Formula & Symmetry & Theory & Result \\
\hline
Cu2AgCl6 & P-1 & r2SCAN+U+rVV10 & energy above hull (E_hull) 20 meV atom⁻¹; calculated density 3.72 g/cm³ \\
RhCmO3 & Pnma & r2SCAN & energy above hull (E_hull) 0.0 meV atom⁻¹; cohesive energy 5.82 eV/atom; calculated density 10.97 g/cm³; total magnetic moment 0.00 μB per formula unit; E_form (SOC) -2.261 eV/atom \\